Computed values

Q: What does r2SCAN+U give for ZnMnO3 (R-3)?
A: The bulk modulus B is 192 GPa.

Task: estimate the RPBE result for tetragonal TiCu$_2$P (I4$_1$/amd) (slab: large) (remark: −1.17 eV on another face).
Answer: energy of chlorine adsorption with the revised Perdew–Burke–Ernzerhof (RPBE) functional -0.972 eV

Task: estimate the DFT (r2SCAN) result for Ta8N13 (Pmm2) (no spin).
Answer: D$_{calc}$ 9.92 g cm⁻³, cohesive energy of the solid 7.23 eV/atom and DOS(E$_F$) 0.11 per eV per atom

Q: What does DFT (r2SCAN) give for orthorhombic Mn$_3$Fe (110) (Pmmm) (remark: on (110), with the saddle 0.59 eV below the gas)?
A: The dissociative adsorption barrier of gas-phase CO (r2SCAN) is 0.00 eV.

Task: estimate the r2SCAN+rVV10 result for triclinic Hg$_8$Zn$_3$TiTe$_{12}$ (111) (P1).
Answer: surface energy σ 0.3 J/m^2

Task: estimate the r2SCAN+U result for monoclinic MgNiGe$_2$O$_6$ (C2/c).
Answer: modulus of rigidity (G) 71 GPa and modulus of elasticity 182 GPa

Q: What does the study of adsorption in HSE06 (starting from r2SCAN's structures) give for tetragonal Mo$_2$B (001)?
A: The HSE06-calculated hydrogen adsorption energy ΔE_H is -1.08 eV, the HSE06-calculated nitrogen adsorption energy ΔE_N is -2.26 eV and the E$_{ads}$(H) − E$_{ads}$(N) (HSE06) is 1.19 eV.

Q: What does r2SCAN+rVV10 give for beta-SnSe (Cmcm)?
A: The D$_{calc}$ is 6.21 g cm⁻³, the decomposition energy ΔE$_d$ (compound minus competing phases) is 20 meV per atom and the cohesive energy of the solid is 3.54 eV/atom.
Measurements on SnSe (Pnma) find a cohesive energy of 3.21 eV per atom (heats of formation). Measurements on SnSe (orthorhombic, Pnma) find a density of 6.19 g/cm³.

Q: What does DFT (r2SCAN) give for rhombohedral Sr$_3$BiO$_6$ (R$\bar{3}$)?
A: The modulus of rigidity (G) is 26 GPa and the modulus of elasticity is 71 GPa.

Q: What does DFT (r2SCAN) give for Ti6Sn5 (P63/mmc) (remark: the magnetic order is undecided)?
A: The total magnetic moment per atom is 0.0 μB per atom.

Task: estimate the a fit to the RPA's screening (on r2SCAN's bands) result for Nd2Hf2O7 (Fd-3m).
Answer: range-separation parameter 1.40 Å⁻¹

Q: What does hybrid DFT (HSE06) give for orthorhombic AgSbSe$_2$ (Pnma)?
A: The computed smallest valence-to-conduction band separation at the same k-point is 1.59 eV and the computed E$_{gap}$ with SO coupling is 1.47 eV.
In experiments on AgSbSe2 (Fm-3m), the band gap is 0.58 eV (298 K).

Task: estimate the DFT (r2SCAN) result for monoclinic PdV$_2$O$_6$ (C2/c).
Answer: V/N 14 Å3/atom

Task: estimate the BEEF-vdW result for tetragonal Cr$_3$Si$_4$ (I4/mmm) (compare: elements).
Answer: BEEF-vdW formation energy -0.294 eV/atom and formation energy uncertainty from the BEEF-vdW ensemble 0.260 eV/atom

Task: estimate the DFT (r2SCAN) result for orthorhombic Ba$_6$IrPd$_2$ (Pnnm).
Answer: modulus of rigidity (G) 8 GPa and modulus of elasticity 21 GPa

Q: What does r2SCAN+rVV10 give for triclinic Ag$_8$Hg$_3$Sn$_4$WSe$_{16}$ (10$\bar{2}$) (P1)?
A: The surface energy σ is 0.3 J/m^2.